vdW-DF2 run on BuNH2 adsorbed on Ru(0001), with a full layer of H in fcc hollows, adsorbed as the whole molecule, 0.99 per square nanometre (remark: not checked against measurements) finished: ΔE_ads (negative means binding) = -0.50 eV
r²SCAN run on Mo in Im-3m, (123)[-1-11] shear loading, all other σij = 0 (remark: this method missed its lab check) finished: ideal shear strength (first maximum of the true stress) = 16.4 GPa, theoretical shear strength normalised by the shear modulus = 0.122
ωB97M-V//ωB97X-D3(BJ) run on gas-phase dissociative ionization e⁻ + MoMe3 → MoMe2 + CH3⁺ + 2 e⁻ (remark: not checked against measurements) finished: thermochemical reaction threshold ΔE(0 K) = 12.24 eV
r2SCAN+rVV10 run on (001)-oriented freestanding β-Ga2O3 (C2/m) film 5 cation layers thick, orientation given in the axes of a 12.2 × 3.0 × 5.8 Å cell, both faces clean (remark: this method missed its lab check) finished: (d_1,2 − d_bulk)/d_bulk for cation planes numbered from the face with higher E_vac = 0.5 %, (d_2,3 − d_bulk)/d_bulk for cation planes numbered from the face with higher E_vac = -1.4 %, (d_3,4 − d_bulk)/d_bulk for cation planes numbered from the face with higher E_vac = -1.5 %, (d_4,5 − d_bulk)/d_bulk for cation planes numbered from the face with higher E_vac = 10.4 %